RbAu2Br6Cl [Cc]; r2SCAN+rVV10; total magnetic moment per atom 0.00 μ_B/atom